DFT results

| Compound | Space group | Theory | Result |
|---|---|---|---|
| MgCr2Nb2S8 | Imm2 | r²SCAN | volume 19.7 Å³/atom |
| Ca3Al3NbSi2O14 | P321 | HSE06 | calculated least direct gap 5.78 eV; density 3.49 g/cm³; energy above competing phases 4 meV/atom |